Computed values

crystal, space group, theory, remark, formation energy [eV per atom], experimental value
TaVC2, No. 166, DFT (PBE), doubtful: it includes the strain energy of another functional's geometry, -0.55, -
BAl3N4, No. 6, optB88-vdW, doubtful: it includes the strain energy of another functional's geometry, -1.41, -
Mg3Cu5, No. 21, DFT (LDA), -, -0.02, -
hexagonal gadolinium trichloride, -, DFT (PBE), -, -2.28, formation enthalpy = -1008 kJ/mol (298 K)